First-principles data

[DFT (r2SCAN)] Rh3ZnAl2 intermetallic (P4/mmm, tetragonal), (1 1 0) facet: work function φ = 4.71 eV
[DFT (PBEsol)] Ni3InGa2 intermetallic (P6/mmm, hexagonal), (0001) facet, no spin: work function φ = 4.27 eV
[DFT (r2SCAN)] B2 RuSi, (1 1 0) facet: work function φ = 4.97 eV
[DFT (r2SCAN)] Ca2PtAg (P21/m), (100) surface: work function φ = 2.58 eV
[DFT (r2SCAN)] Ti4BN2 (Cmcm, orthorhombic), (0 0 1) facet: work function φ = 3.90 eV
[DFT (r2SCAN)] Sr3Nb2O7 (I4/mmm), (101) surface: work function φ = 2.12 eV
[r2SCAN+rVV10] Fe5Sn (Cmmm), (010) surface: work function φ = 4.53 eV
[DFT (r2SCAN)] LaIr2Al2 (P4/nmm), (201) surface: work function φ = 3.78 eV
[DFT (r2SCAN)] MnCoGa intermetallic (P-3m1, trigonal), (0001) facet: work function φ = 3.67 eV
[DFT (r2SCAN)] Mn3Fe (P4/mmm), (111) surface: work function φ = 4.64 eV
[DFT (r2SCAN)] Ca2ScPt7P3 (I-4m2), (116) surface: work function φ = 4.38 eV
[DFT (r2SCAN)] yttrium zirconium boride YZrB4 (P6/mmm, hexagonal), (10-12) facet: work function φ = 3.51 eV
[DFT (r2SCAN)] ordered Hf0.5Zr0.5 (P-6m2, hexagonal), (11-20) facet: work function φ = 3.08 eV
[r2SCAN+rVV10] In2SbTe (P4/mmm, tetragonal), (2 1 0) facet: work function φ = 4.44 eV
[DFT (PBEsol)] CsCl-type OsAl, (1 0 0) facet: work function φ = 4.14 eV
[DFT (r2SCAN)] Ba5Te3I3 (C2/m, monoclinic), (2 0 1) facet: work function φ = 1.99 eV